## (221)-oriented cubic Nb₃Sn surface
DFT (r2SCAN) results
surface energy σ: 2.07 J/m^2

## (01-15)-oriented Y₂Zr₂N₃ surface (#166)
DFT (r2SCAN) results
surface energy σ: 1.20 J/m^2